| Formula | Case | Functional | Remark | Result |
|---|---|---|---|---|
| non-crystalline Al2O3 with 7.2 surface OH groups per square nanometer | reaction C3H9OSi* + H* → C3H10OSi at a full inhibitor layer of hexamethyldisilazane (bound by SiMe3(NHSiMe3) + H* → SiC3H9* + SiC3H11N; 2.7 per nm²), A = 1.11 nm² per cell | transition-state theory on HSE06-D3(BJ)//r2SCAN+rVV10 | r2SCAN+rVV10 missed its lab check on layers' densities and losses; one patch of a glass that a learned potential made; the slab has a lower form | log10 of the net rate per site in s⁻¹ at 150 °C, for this reaction in the absence of competing ones 1.9; log10 of the net rate per site in s⁻¹ at 250 °C, for this reaction in the absence of competing ones 5.1; log10 of the net rate per site in s⁻¹ at 350 °C, for this reaction in the absence of competing ones 7.3; log10 of the net rate per site in s⁻¹ at 450 °C, for this reaction in the absence of competing ones 8.8 |
| non-crystalline SiO2 with 4.1 surface OH groups per square nanometer | reaction O-H* + Hf(MeCp)2Me(OMe) → O-Hf(MeCp)2Me* + MeOH (Hf(MeCp)2Me(OMe) = methoxo(methyl)bis(methylcyclopentadienyl)hafnium) at a full inhibitor layer of acetic acid (bound by AcOH + OH* → C2H3O2* + H2O; 3.4 per nm²), supercell area 1.45 nm², p_gas = 10 Pa | transition-state theory on ωB97M-V//r2SCAN+rVV10 | not checked against measurements; a spectator ligand has slipped on or left its metal; from a constrained structure, not a true saddle; one patch of a glass that a learned potential made; the slab has a lower form; with estimated vibrations | log10 of the net rate per site in s⁻¹ at 150 °C, for this reaction in the absence of competing ones -19.2; log10 of the net rate per site in s⁻¹ at 250 °C, for this reaction in the absence of competing ones -16.4; log10 of the net rate per site in s⁻¹ at 350 °C, for this reaction in the absence of competing ones -14.6 |
| bare Ru(0001) | reaction Hf(MeCp)2Me(OMe) → C14H19HfO* + H* (by C-H scission; Hf(MeCp)2Me(OMe) = methoxo(methyl)bis(methylcyclopentadienyl)hafnium) at a full inhibitor layer of acetylacetone (enol) (bound by Hacac → C5H7O2* + ½ H2; 2.5 per nm²), 1.57 nm² cell, gas at 10 Pa | transition-state theory on optB88-vdW//r2SCAN+rVV10 | not checked against measurements; assumes that the H is carried off; with estimated vibrations | log10 of the net rate per site in s⁻¹ at 150 °C, for this reaction in the absence of competing ones -11.6; log10 of the net rate per site in s⁻¹ at 250 °C, for this reaction in the absence of competing ones -10.3; log10 of the net rate per site in s⁻¹ at 350 °C, for this reaction in the absence of competing ones -9.3 |
| amorphous Si3N4 film surface with NH2 and NH site densities of 4.3 and 4.3 nm⁻², respectively | reaction N-H* + MoCp2H2 → N-MoH2(C5H5)* + CpH (MoCp2H2 = bis(cyclopentadienyl)dihydridomolybdenum) at a full inhibitor layer of acetylacetone (enol) (bound by Hacac + NH2* → C5H7O2* + NH3; 3.4 per nm²), less one molecule per cell,, supercell area 1.16 nm², p_gas = 10 Pa | transition-state theory on r2SCAN+rVV10 | not checked against measurements; a spectator ligand has slipped on or left its metal; its edge-sharing tetrahedra may be unusually reactive; one patch of a glass that a learned potential made; the slab has a lower form; with estimated vibrations | log10 of the net rate per site in s⁻¹ at 150 °C, for this reaction in the absence of competing ones -32.3; log10 of the net rate per site in s⁻¹ at 250 °C, for this reaction in the absence of competing ones -26.4; log10 of the net rate per site in s⁻¹ at 350 °C, for this reaction in the absence of competing ones -22.4 |
| clean W(110) | reaction MoOCl4 → MoOCl3* + Cl* at a full inhibitor layer of ethanol (bound by EtOH → C2H5O* + ½ H2; 6.7 per nm²), supercell area 1.48 nm², p_gas = 10 Pa | transition-state theory on r2SCAN+rVV10 | not checked against measurements; each molecule is taken to wait as the bound ion; from a constrained structure, not a true saddle; includes a rearrangement of the surface; the adsorbed precursor is ionized, so this holds only at about one per cell; the top may be a constrained point on the way into the layer; with estimated vibrations | log10 of the net rate per site in s⁻¹ at 250 °C, for this reaction in the absence of competing ones -4.7; log10 of the net rate per site in s⁻¹ at 400 °C, for this reaction in the absence of competing ones -1.0; log10 of the net rate per site in s⁻¹ at 550 °C, for this reaction in the absence of competing ones 1.2 |
| Si(100)-(2×1), with one H on each dimer atom | reaction Si-H* + Si3H8 → Si-SiH3* + SiH3(SiH3), 1.18 nm² cell, gas at 10 Pa | transition-state theory on r2SCAN+rVV10 | this method missed its lab check on sticking probabilities | log10 of the net rate per site in s⁻¹ at 150 °C, for this reaction in the absence of competing ones -21.0; log10 of the net rate per site in s⁻¹ at 250 °C, for this reaction in the absence of competing ones -17.1; log10 of the net rate per site in s⁻¹ at 350 °C, for this reaction in the absence of competing ones -14.3; log10 of the net rate per site in s⁻¹ at 450 °C, for this reaction in the absence of competing ones -12.3 |
| clean Mo(110) | reaction Mo(PhEt)2 → C16H19Mo* + H* (by C-H scission; Mo(PhEt)2 = bis(ethylbenzene)molybdenum) at a full inhibitor layer of (dimethylamino)trimethylsilane (bound by SiMe3(NMe2) → SiC5H14N* + ½ H2; 2.0 per nm²), supercell area 1.54 nm², p_gas = 10 Pa | transition-state theory on r2SCAN+rVV10 | not checked against measurements; a structure isn't fully relaxed; an unconfirmed saddle; assumes that the H is carried off; with estimated vibrations | log10 of the net rate per site in s⁻¹ at 150 °C, for this reaction in the absence of competing ones -5.0; log10 of the net rate per site in s⁻¹ at 250 °C, for this reaction in the absence of competing ones -4.4; log10 of the net rate per site in s⁻¹ at 350 °C, for this reaction in the absence of competing ones -4.0 |
| clean Cu(111) | reaction Ru(tmm)(CO)3 → Ru(tmm)(CO)2* + CO* (Ru(tmm)(CO)3 = tricarbonyl(trimethylenemethane)ruthenium) at a full inhibitor layer of pyridine (bound by pyridine → C5H4N* + ½ H2; 4.7 per nm²), supercell area 1.48 nm², p_gas = 10 Pa | transition-state theory on rev-vdW-DF2//r2SCAN+rVV10 | not checked against measurements; a higher saddle may lie on the way; a surface atom is drawn up, over an unknown barrier; an unconfirmed saddle; the product can fall back, so it assumes a further step that takes 1 s; with estimated vibrations | log10 of the net rate per site in s⁻¹ at 150 °C, for this reaction in the absence of competing ones -34.2; log10 of the net rate per site in s⁻¹ at 250 °C, for this reaction in the absence of competing ones -30.2; log10 of the net rate per site in s⁻¹ at 350 °C, for this reaction in the absence of competing ones -27.4 |